Calculated properties

bulk NiCl2 (R-3m), etch reaction NiCl2(s) + THF(g) → NiCl2(THF)(g) by ωB97M-V//r²SCAN+rVV10 (remark: only r2SCAN+rVV10 has a lab check's verdict) => overall energy of reaction per atom etched 1.52 eV